DFT results

Ru(0001), with a quarter layer of O in hcp hollows (2×2), reaction MoCl5 → MoCl4* + Cl* at a full inhibitor layer of (dimethylamino)trimethylsilane (bound by SiMe3(NMe2) → SiC3H9* + C2H6N*; 1.1 per nm²), 1.76 nm² cell by optB88-vdW//r²SCAN+rVV10 (remark: not checked against measurements; the inhibitors move aside, over an unknown barrier) => transition-state energy (relative to the separated reactants) -3.15 eV, activation barrier (from the adsorbed state) 0.40 eV, shift of the transition-state energy by the inhibitor (inhibited less uninhibited surface, each at its best site) 0.34 eV, reaction energy (from the separated reactants to the adsorbed products) -3.89 eV
α-cristobalite SiO2(101) with 4.9 Cl per nm², methoxo(methyl)bis(methylcyclopentadienyl)hafnium adsorbed, 1.63 nm² cell by r²SCAN+rVV10 (remark: not checked against measurements) => molecular adsorption energy (negative if bound) -0.63 eV
non-crystalline Al2O3 with 7.2 surface OH groups per square nanometer, MoO2Cl2 adsorbed on a full inhibitor layer of pinacolborane (bound by HBpin + H* → BC6H12O2* + H2; 2.7 per nm²), lateral cell area: 1.11 nm² by ωB97M-V//r²SCAN+rVV10 (remark: not checked against measurements; one patch of a glass that a learned potential made; the slab has a lower form) => molecular adsorption energy (negative if bound) -0.67 eV
clean Cu(111) surface, reaction [C6H6N]* + Si(NCO)4 → NCO* + [C6H6N]Si(NCO)3 at a full inhibitor layer of aniline (bound by aniline → C6H6N* + ½ H2; 5.4 per nm²), less one molecule per cell,, lateral cell area: 1.48 nm² by optB88-vdW//r²SCAN+rVV10 (remark: not checked against measurements; a higher saddle may lie on the way; a lower path may exist; an inhibitor lifts off the surface, over an unknown barrier; an unconfirmed saddle; its electronic state is in doubt; the true top may be higher) => transition-state energy (relative to the separated reactants) 0.50 eV, activation barrier (from the adsorbed state) 1.11 eV
clean Mo(110) surface, MoO2Cl2 adsorbed on a full inhibitor layer of butyltrihydroxysilane (bound by Si(nBu)(OH)3 → SiC4H11O3* + ½ H2; 5.2 per nm²), supercell area 1.54 nm², p_gas = 10 Pa by transition-state theory on optB88-vdW//r²SCAN+rVV10 (remark: not checked against measurements; the adsorbed precursor is ionized, so this holds only at about one per cell; the reference layer relaxed to a lower form; with estimated vibrations) => log10 of the equilibrium fractional coverage by the intact molecule, ignoring reactions (400 °C) -5.9
clean TiN(100) surface, reaction C2H3O2* + H2 → AcOH + H* at a full inhibitor layer of acetic acid (bound by AcOH → C2H3O2* + ½ H2; 5.6 per nm²), lateral cell area: 1.78 nm² by rev-vdW-DF2//r²SCAN+rVV10 (remark: r2SCAN+rVV10 missed its lab check on layers' densities and losses; a lower path may exist; the saddle may be that of another motion; the top comes before the co-reactant splits) => activation barrier (from the adsorbed state) 1.23 eV, transition-state energy (relative to the separated reactants) 1.13 eV
non-crystalline HfO2 with 6.7 surface OH groups per square nanometer, reaction [C6H6N]* + Hf(NO3)4 → NO3* + [C6H6N]Hf(NO3)3 at a full inhibitor layer of aniline (bound by aniline + OH* → C6H6N* + H2O; 4.2 per nm²), supercell area 1.19 nm², p_gas = 10 Pa by transition-state theory on HSE06-D3(BJ)//r²SCAN+rVV10 (remark: not checked against measurements; from a constrained structure, not a true saddle; one patch of a glass that a learned potential made; the true top may be higher; with estimated vibrations) => log10 of the rate constant of the reaction from the adsorbed state in s⁻¹ (250 °C) -6.4, log10 of the reverse rate constant in s⁻¹ (250 °C) -6.0, log10 of the reaction probability per collision (250 °C) -20.1
amorphous WO3 with 4.1 OH per nm² (a model of tungsten's native oxide), carrying the product of O-H* + MoO2Br2 → O-MoO2Br* + HBr, reaction MoO2Br* + H2 → MoHOBr(OH)*, 1.46 nm² cell, gas at 10 Pa by transition-state theory on HSE06-D3(BJ)//r²SCAN+rVV10 (remark: not checked against measurements; one patch of a glass that a learned potential made; with estimated vibrations) => log10 of the rate constant of the reaction from the adsorbed state in s⁻¹ (250 °C) -3.2
clean W(110) surface, H2O adsorbed on a full inhibitor layer of butyl(dimethylamino)dimethylsilane (bound by SiMe2(nBu)(NMe2) → SiC8H20N* + ½ H2; 2.0 per nm²), lateral cell area: 1.48 nm² by r²SCAN+rVV10 => shortest distance from the molecule's H to the surface's H 2.02 Å, net Bader charge of the adsorbed molecule -0.05 e
hydroxylated (0001) surface of hexagonal La2O3 with 10.0 OH groups per nm², reaction MoF6 → MoF5* + F*, lateral cell area: 1.20 nm² by optB88-vdW//r²SCAN+rVV10 (remark: r2SCAN+rVV10 missed its lab check on barriers; other bonds change too; the slab has a lower form; the surface has many forms, and lower ones may exist) => transition-state energy (relative to the separated reactants) -2.54 eV
hydroxylated wurtzite ZnO(0001), with 5.6 bridging OH per nm², reaction O-[C3H9Si]* + MoO2Cl2 → O-MoOCl2(O[C3H9Si])* at a full inhibitor layer of (dimethylamino)trimethylsilane (bound by SiMe3(NMe2) + H* → SiC3H9* + C2H7N; 2.8 per nm²), 1.44 nm² cell by rev-vdW-DF2//r²SCAN+rVV10 (remark: not checked against measurements; other bonds change too; the polar slab has an unscreened field; the top may be a constrained point on the way into the layer) => transition-state energy (relative to the separated reactants) 1.05 eV
2×1 reconstruction of Si(100) with one NH2 and one H coadsorbed on each dimer and NH2 at the same end of every dimer in a row, reaction N-H* + Hf(MeCp)2Me(OMe) → N-Hf(MeCp)2(OMe)* + CH4 (Hf(MeCp)2Me(OMe) = methoxo(methyl)bis(methylcyclopentadienyl)hafnium), supercell area 1.18 nm², p_gas = 10 Pa by transition-state theory on HSE06-D3(BJ)//r²SCAN+rVV10 (remark: not checked against measurements) => log10 of the rate constant of desorption of the gaseous product in s⁻¹ (250 °C) 12.9